Computed values

HSE12s gives a (112̄0)-oriented rhombohedral CrZrCN surface in No. 160 (film thickness 7.9 Å) (remark: not the ground state) a maximum site-projected spin moment of 2.539 Bohr magnetons. r²SCAN gives Ru substituting for Ti in beta-Al2TiO5 in Cmcm (25% Ru) (remark: doubtful: two programs disagree under PBEsol) a maximum site-projected spin moment of 1.237 Bohr magnetons. LDA+U predicts that tetragonal U₂SiGeO₈ in No. 82 has a maximum site-projected spin moment of 2.043 Bohr magnetons. r²SCAN predicts that a V_Hf× center in rhombohedral SrHfO₃ in No. 167 (supercell of 30 atoms) (remark: doubtful: the cell's symmetry or starting geometry may have kept it from a lower structure) has a maximum site-projected spin moment of 0.541 Bohr magnetons. LDA predicts that orthorhombic MgVO₃ in No. 63 has a maximum site-projected spin moment of 0.986 Bohr magnetons. GGA-PBEsol gives triclinic TiV₇O₁₆ in No. 1 a maximum site-projected spin moment of 0.906 Bohr magnetons and a ΔE_mix vs. Pbca TiO₂ and Pbca VO₂ of 8.855 meV per atom. HSEsol gives a Sᵢ× center in trigonal ZrMo₃S₅Te₃ in No. 156 (supercell of 36 atoms) a maximum site-projected spin moment of 0.290 Bohr magnetons. TASK predicts that a Gd_W center in monoclinic NiWO₄ in No. 13 (site fraction 1/4) (remark: not the ground state) has a maximum site-projected spin moment of 6.715 Bohr magnetons. GGA-PBEsol predicts that orthorhombic BaMo₂F₈ in No. 71 (remark: not the ground state) has a maximum site-projected spin moment of 1.851 Bohr magnetons. r²SCAN predicts that trigonal BaCo₂F₆ in No. 162 has a maximum site-projected spin moment of 2.700 Bohr magnetons. GGA-PBEsol gives Re substituting for Mg in MgSiO3 post-perovskite in Cmcm (25% Re) (remark: doubtful: two programs disagree under PBEsol) a maximum site-projected spin moment of 0.510 Bohr magnetons. r²SCAN predicts that a Te_I center (site 1 of 3) in orthorhombic CsRb₄I₅ in No. 71 (site fraction 1/15) (remark: doubtful: two programs disagree under PBEsol) has a maximum site-projected spin moment of 0.797 Bohr magnetons. r²SCAN gives Mg substituting for Cu (6-fold site) in CuFeSe2 in P-42m (1 in 8) a maximum site-projected spin moment of 3.470 Bohr magnetons. GGA-PBEsol gives the (001) surface of CuWO4 in P21/c (10.5 Å film) (remark: not the ground state) a maximum site-projected spin moment of 0.608 Bohr magnetons, a D(E) averaged from about 0.2 eV below to about 0.2 eV above E_F of 0.399 states/eV per atom and a DOS spin polarization near E_F of 2.16 %. GGA-PBEsol predicts that a (100)-oriented cubic Rb₂MnHgCl₆ surface in No. 225 (film thickness 14.4 Å) (remark: not the ground state) has a maximum site-projected spin moment of 4.294 Bohr magnetons. HSE gives a N_O center (next to 2 Cu and 2 Mg) in orthorhombic MgCu₂O₄ in No. 74 (N doping level: 6.25%) a maximum site-projected spin moment of 1.008 Bohr magnetons. r2SCAN+rVV10 predicts that a freestanding sheet of trigonal MnS₂ in No. 164 (2 monolayers) has a maximum site-projected spin moment of 3.106 Bohr magnetons and an orbital contribution to the magnetic moment of the most magnetic element of -0.001 Bohr magnetons. HSE predicts that MgCd2CuO4 in Cmmm has a maximum site-projected spin moment of 0.717 Bohr magnetons. HSE predicts that rhombohedral TlCoF₆ in No. 148 has a maximum site-projected spin moment of 3.321 Bohr magnetons. r²SCAN predicts that a Fe_Ni× center in cubic Sr₂FeNiO₆ in No. 225 (supercell of 40 atoms) has a maximum site-projected spin moment of 2.949 Bohr magnetons. r²SCAN gives a sheet of NiCO5 in P1 (2 layers) (remark: doubtful: the run may have ended in a false, metastable or unconverged electronic or spin state) a maximum site-projected spin moment of 1.435 Bohr magnetons. r²SCAN predicts that the (010) surface of K2VCl3F in Immm (9.8 Å film) (remark: not the ground state) has a maximum site-projected spin moment of 2.393 Bohr magnetons. EV93 predicts that rhombohedral RbCeS₂ in No. 166 has a maximum site-projected spin moment of 0.981 Bohr magnetons. r2SCAN+rVV10 gives Mg2CuAs2O8 in P-1 a maximum site-projected spin moment of 0.700 Bohr magnetons. HSE predicts that a (110)-oriented tetragonal MnAgAl₂ surface in No. 123 (film thickness 9.8 Å) has a maximum site-projected spin moment of 4.114 Bohr magnetons. r2SCAN+rVV10 predicts that an As_S center in monoclinic NaLiH₂S₂ in No. 5 (site fraction 1/8) (remark: doubtful: the result may have an error that comes from the set-up or the analysis) has a maximum site-projected spin moment of 0.100 Bohr magnetons. v2-sregTM gives a (101̄0)-oriented trigonal CsVMo₂O₈ surface in No. 164 (film thickness 14.7 Å) a maximum site-projected spin moment of 1.637 Bohr magnetons. HSE gives tetragonal EuOBr in No. 129 a maximum site-projected spin moment of 5.960 Bohr magnetons. PBEsol+SOC gives orthorhombic CoTeO₃ in No. 62 (remark: not the ground state) a maximum site-projected spin moment of 2.554 Bohr magnetons and a maximum magnitude of the site-projected orbital moment of 0.188 Bohr magnetons. PBEsol+U predicts that a (0001)-oriented trigonal Li₂NiO₂ surface in No. 164 (film thickness 14.8 Å) has a maximum site-projected spin moment of 1.692 Bohr magnetons. vdW-DF-cx predicts that cubic Rb₂ReCl₆ in No. 225 (remark: not the ground state) has a maximum site-projected spin moment of 2.150 Bohr magnetons. rVV10 predicts that UO2Br in Cmcm has a maximum site-projected spin moment of 0.862 Bohr magnetons.